1. monoclinic ordered Al<sub>0.5</sub>Ga<sub>1.5</sub>O<sub>3</sub> (Cm, monoclinic): DFT (PBEsol) volume 10.2 Å3/atom